Computed values

* ordered HfSe1.5S1.5 [Pm, no. 6]: r²SCAN and r²SCAN+rVV10 (remark: signs depend on the cell's orientation) linear EO (Pockels) coefficient r53 -0.23 pm/V, linear EO (Pockels) coefficient r42 0.17 pm/V, linear EO (Pockels) coefficient r21 0.16 pm/V, linear EO (Pockels) coefficient r23 0.00 pm/V
* indium tellurate [P321, no. 150]: r2SCAN meta-GGA (remark: signs depend on the cell's orientation) linear EO (Pockels) coefficient r41 -0.45 pm/V, linear EO (Pockels) coefficient r11 0.14 pm/V